Calculated properties

Y$_{2}$Pt$_{5}$Si$_{2}$ in P4/mmm, tetragonal by DFT (PBEsol) -> electronic density of states near the Fermi level (within about 0.4 eV) 0.383 states/eV per atom
Pb$_{3}$Sn$_{2}$S$_{2}$Te$_{3}$ in Cm, monoclinic, aluminum dopant on a tin site (Al$_{Sn}$) (next to 3 S and 3 Te), substituted fraction x = 1/6 by r2SCAN meta-GGA -> calculated largest eigenvalue gap in the neighborhood of the Fermi level 0.526 eV, calculated E$_{LUMO}$ − E$_{HOMO}$ 0.000 eV